First-principles data

DFT (r2SCAN) predicts that Cd(In) in antiperovskite InSc3N (1 in every 7 substituted) has a density of states within about 0.4 eV of the Fermi level of 0.435 states/eV per atom.
DFT (r2SCAN) gives S(O) in RhLaBa2O6 (Fm-3m) (1 in every 18 substituted) a density of states within about 0.4 eV of the Fermi level of 0.254 states/eV per atom, a spin polarisation near the Fermi level of -86.12 %, a net spin moment of the cell of 6 μB and a largest spin moment on one atom of 1.044 μB.